DFT results

At the TASK level, near-interfacial V_O defect with one H atom added, a-HfO₂ on a-Al₂O₃ (depth in a-Al₂O₃ = 0.1 Å, relative to interface 1) (remark: one site in one model; the same calculation in HSE06 missed its lab check) shows a (+1/-1) charge transition level above the VBM of amorphous HfO₂ of 4.36 eV.
At the TASK level, near-interfacial V_O defect with one N atom added, a-HfO₂ on a-SiO₂ (depth in a-HfO₂ = 2.0 Å, relative to interface 1) (remark: one site in one model; a metastable level in HSE06; the glass itself may hold the carrier; includes a wider rearrangement of the stack; the same calculation in HSE06 missed its lab check) shows a (+3/+2) charge transition level above the VBM of amorphous HfO₂ of 0.62 eV.